| compound | space group | case | functional | remark | result |
|---|---|---|---|---|---|
| (101)-oriented alpha-cristobalite SiO2 with a silanol number of 4.9 OH/nm2 (all single silanols) | - | reaction O-GaEt2* + N2H4 → O-GaEt(NHNH2)* + C2H6 (co-reactant's ligand exchange; following O-H* + GaEt3 → O-GaEt2* + C2H6; the grafted Ga is bonded to one O and one OH of the surface), calculated in a cell of 1.63 square nanometers | HSE06-D3(BJ)//r2SCAN+rVV10 | r2SCAN+rVV10 missed its lab check on barriers | E(TS) − E(adsorbed reactants) 1.27 eV; transition-state energy relative to the separated reactants 0.11 eV; reverse energy barrier from the product state before desorption 0.96 eV |
| CH2CHCH2-precovered (5.2 nm⁻²), Si-terminated NiSi2(111) with adsorbed SiHCl2 | - | 1.15 nm² of surface per periodic cell | RPBE//rev-vdW-DF2 | the same calculation in rev-vdW-DF2 missed its lab check on clean surfaces; the surface itself rearranges; the layer has a lower arrangement that the search missed; the search may have missed a lower arrangement of the layer | ΔE_form with HCl, SiH4 and H2 gases as the energy reference 0.17 eV; change in adsorption energy relative to the clean surface (positive = weaker binding) 1.81 eV |
| O4SiZr | I41/amd | (F_{O}–V_{Si}) defect complex, charge 0, spin 1/2, about Cs symmetry, nucleus: F with 2 Zr at 2.04 to 2.24 Å, part of the defect, 2.65 Å from the atom with the most spin | PBEsol on HSE06 geometries | in a test radical the isotropic part was over 25% off the all-electron value | Fermi contact hyperfine constant for ¹⁹F -5.13 MHz; anisotropic ¹⁹F hyperfine constant b (A∥ = a + 2b) 1.91 MHz |
| rutile O2Ti | P42/mnm | Co_{Ti}, charge 0, spin 1/2, about C1 symmetry, nucleus: Co with 6 O at 1.85 to 1.91 Å, part of the defect and with the most spin | PBEsol on HSE06 geometries | transition-metal guests' couplings missed their lab check; a lower, rearranged state exists; the orbital term is left out, and may be large | isotropic hyperfine coupling constant of ⁵⁹Co -102 MHz; ⁵⁹Co anisotropic HFCC T (A∥ = a_iso + 2T) -117 MHz |